At the ωB97X-D3(BJ) level, the complex of Al(SiCl3)(CH3)2 with SiHCl3 resulting from gas-phase silyl group transfer between AlH(CH3)2 and Si2Cl6 (singlet state) shows a distance between the Al and H atoms whose bond is broken in the reaction of 3.24 Å, a Mayer bond order of the reaction's scissile Al–H bond of 0.00, an interatomic distance for the Si–Si bond that undergoes cleavage of 3.92 Å, a Si–Si Mayer bond order (breaking bond) of 0.00, an Al–Si distance (bond formed in the reaction) of 2.45 Å and a Mayer bond order of the Al–Si bond formed in the reaction of 0.78.
At the PBE0-D3(BJ) level, gaseous AlH2Br shows a central-atom-to-ligand Al-H distance of 1.574 Å, a central-atom-to-ligand Al-Br distance of 2.252 Å, an IAO net atomic charge on the central aluminum atom of 0.77 e and a net atomic charge of the central aluminum atom by Bader partitioning of 2.24 e.
According to ωB97X-D3(BJ), gaseous AlH2Br⁻ (doublet, anion of: bromodihydridoaluminium) has a r(Al-H) (center to ligand) of 1.625 Å, an Al–Br separation of 2.415 Å, a smallest angle between Al–Br and Al–H bonds at the same Al atom of 106 °, a largest Br–Al–H bond angle of 107 ° and a θ_H-Al-H of 113 °.
According to PBE0-D3(BJ), gaseous AlH2(NHMe) has a central-atom-to-ligand Al-H distance of 1.582 Å, a central-atom-to-ligand Al-N distance of 1.767 Å, an IAO net atomic charge on the central aluminum atom of 0.84 e and a net atomic charge of the central aluminum atom by Bader partitioning of 2.28 e.
At the ωB97X-D3(BJ) level, the gas-phase ligand exchange MoH2Cp2 + AlCl3 → MoHCp2Cl + AlHCl2 shows a distance between the newly bonded Al and H atoms in the second product of 1.56 Å, an Al–H Mayer bond order in the second product (new bond) of 0.96 and an Al Hirshfeld charge (product 2) of 0.54 e.
According to ωB97X-D3(BJ), gaseous AlH2(NiPr2)⁻ (doublet, anion of: (diisopropylamido)dihydridoaluminium) (remark: the ion is at best metastable) has a r(Al-H) (center to ligand) of 1.636 Å, an Al–N separation of 1.862 Å, a θ_H-Al-H of 113 °, a smallest angle between Al–H and Al–N bonds at the same Al atom of 108 ° and a largest H–Al–N bond angle of 110 °.
At the ωB97X-D3(BJ) level, gaseous AlH(tBu)⁻ (singlet, anion of: (tert-butyl)hydridoaluminium) shows a r(Al-H) (center to ligand) of 1.702 Å, a r(Al-C) (center to ligand) of 2.078 Å and a θ(C–Al–H) of 95 °.
According to ωB97X-D3(BJ), gaseous AlH(OEt)⁻ (singlet, anion of: ethoxohydridoaluminium) has a r(Al-H) (center to ligand) of 1.731 Å, an Al–O separation of 1.788 Å and a θ(H–Al–O) of 96 °.
At the ωB97X-D3(BJ) level, gaseous AlH2(SH) (name: dihydrido(sulfanyl)aluminium) shows a r(Al-H) (center to ligand) of 1.577 Å, an Al–S separation of 2.175 Å, a θ_H-Al-H of 124 °, a smallest angle between Al–H and Al–S bonds at the same Al atom of 117 ° and a largest H–Al–S bond angle of 119 °.
According to PBE0-D3(BJ), gaseous [AlH2(SH)]2 has a central-atom-to-ligand Al-H distance of 1.578 Å, a central-atom-to-ligand Al-S distance of 2.372 Å, an IAO net atomic charge on the central aluminum atom of 0.58 e, a net atomic charge of the central aluminum atom by Bader partitioning of 2.26 e and a M–M distance, where M is the central atom of 3.149 Å.
According to ωB97X-D3(BJ), gaseous AlH(iPr) (name: hydrido(isopropyl)aluminium) has a r(Al-H) (center to ligand) of 1.611 Å, a r(Al-C) (center to ligand) of 1.985 Å and a θ(C–Al–H) of 114 °.
At the ωB97X-D3(BJ) level, gaseous AlH2Et⁻ (doublet, anion of: ethyldihydridoaluminium) shows a r(Al-H) (center to ligand) of 1.641 Å, a r(Al-C) (center to ligand) of 2.023 Å, a θ(C–Al–H) of 110 ° and a θ_H-Al-H of 111 °.
At the ωB97X-D3(BJ) level, gaseous AlH3(C2H4) (name: (ethylene)trihydridoaluminium) shows a r(Al-H) (center to ligand) of 1.590 Å, a r(Al-C) (center to ligand) of 2.562 Å, a smallest C2H4-Al-H angle of 96 degrees, a largest C2H4-Al-H angle of 97 degrees, a smallest angle between two Al–H bonds at the same Al atom of 118 ° and a θ_max(H–Al–H) of 119 °.
At the ωB97X-D3(BJ) level, gaseous AlH2(NMe3)⁺ (singlet, cation of: dihydrido(trimethylamine)aluminium) shows a r(Al-H) (center to ligand) of 1.560 Å, an Al–N separation of 1.946 Å, a θ_H-Al-H of 138 ° and a θ(H–Al–N) of 111 °.
At the ωB97X-D3(BJ) level, gaseous AlHMe2⁺ (doublet, cation of: hydridodimethylaluminium (DMAH)) shows a r(Al-H) (center to ligand) of 1.558 Å, a shortest distance from the central aluminum atom to a ligand carbon atom of 1.919 Å, a longest Al–C distance from the central atom to a ligand of 2.274 Å, a θ_C-Al-C of 104 °, a smallest angle between Al–C and Al–H bonds at the same Al atom of 104 ° and a largest C–Al–H bond angle of 152 °.
According to ωB97X-D3(BJ), gaseous AlH(NMe3)⁺ (doublet, cation of: hydrido(trimethylamine)aluminium) has a r(Al-H) (center to ligand) of 1.589 Å, an Al–N separation of 1.993 Å and a θ(H–Al–N) of 106 °.
According to ωB97X-D3(BJ), the reactant complex of the gas-phase ligand exchange SiH(CH3)3 + Al(CH3)3 → Si(CH3)4 + AlH(CH3)2 (singlet) has an Al–H distance (bond formed in the reaction) of 1.94 Å and a Mayer bond order of the Al–H bond formed in the reaction of 0.18.
At the ωB97X-D3(BJ) level, the exit-channel complex of the gas-phase SiH2I2 + Al(CH3)3 → SiHI2CH3 + AlH(CH3)2 ligand exchange (singlet state) shows an Al–H distance (bond formed in the reaction) of 1.61 Å and a Mayer bond order of the Al–H bond formed in the reaction of 0.88.
According to ωB97X-D3(BJ), gaseous AlH(NHtBu)⁺ (singlet, cation of: (tert-butylamido)hydridoaluminium) has a r(Al-H) (center to ligand) of 1.546 Å, an Al–N separation of 1.717 Å and a θ(H–Al–N) of 165 °.
At the ωB97X-D3(BJ) level, the reactant complex of the gas-phase ligand exchange SiH(N(CH3)2)3 + Al(CH3)3 → Si(CH3)(N(CH3)2)3 + AlH(CH3)2 (singlet state) shows an Al–H distance (bond formed in the reaction) of 3.40 Å and a Mayer bond order of the Al–H bond formed in the reaction of 0.00.
According to ωB97X-D3(BJ), gaseous AlH(NMe2)⁺ (singlet, cation of: (dimethylamido)hydridoaluminium) has a r(Al-H) (center to ligand) of 1.546 Å, an Al–N separation of 1.711 Å and a θ(H–Al–N) of 180 °.
At the ωB97X-D3(BJ) level, gaseous AlH3(py)⁻ (doublet, anion of: trihydrido(pyridine)aluminium) shows a r(Al-H) (center to ligand) of 1.634 Å, an Al–N separation of 1.919 Å, a smallest angle between two Al–H bonds at the same Al atom of 111 °, a θ_max(H–Al–H) of 114 °, a smallest angle between Al–H and Al–N bonds at the same Al atom of 105 ° and a largest H–Al–N bond angle of 109 °.
According to ωB97X-D3(BJ), gaseous AlHI⁺ (singlet, cation of: hydridoiodoaluminium) has an Al–H separation of 1.546 Å, an Al–I separation of 2.332 Å and a θ(H–Al–I) of 179 °.
At the ωB97X-D3(BJ) level, the gas-phase insertion AlH(CH3)2 + SiH2 → Al(SiH3)(CH3)2 shows a R_Al–H (reacting bond in reactant 1) of 1.59 Å, a Mayer bond order of the first reactant's reacting aluminum–hydrogen bond of 0.94 and an Al partial charge in the first reactant (Hirshfeld scheme) of 0.55 e.